{"compound": "bare TiN(100) slab", "system": "reaction [C6H6N]* + ZnEt2 → Et* + [C6H6N]ZnEt (ZnEt2 = diethylzinc) at a full inhibitor layer of aniline (bound by aniline → C6H6N* + ½ H2; 4.5 per nm²), in-plane cell area 1.78 nm²", "method": "rev-vdW-DF2//r2SCAN+rVV10", "remark": "not checked against measurements", "reaction energy (from the separated reactants to the adsorbed products) [eV]": 1.84, "reaction energy (from the separated reactants to the separated products) [eV]": 1.79}
{"compound": "native cobalt oxide, modelled as wurtzite CoO(0001) with 5.7 bridging OH/nm²", "system": "reaction O-H* + MoO2Cl2 → O-MoO2Cl* + HCl at a full inhibitor layer of butanethiol (bound by BuSH + OH* → C4H9S* + H2O; 5.7 per nm²), less one molecule per cell,, in-plane cell area 1.40 nm²", "method": "r2SCAN+rVV10", "remark": "not checked against measurements", "reaction energy (from the separated reactants to the separated products) [eV]": -0.33}